Computed values

When one Cu atom on free-standing pristine monolayer 1H-WSe2, at 6% biaxial tension (where it lands) is calculated with r²SCAN+rVV10 (remark: the spin state depends on the k-mesh), the Hirshfeld moment of Cu is 0.00 μB and the net spin moment is 1 μB.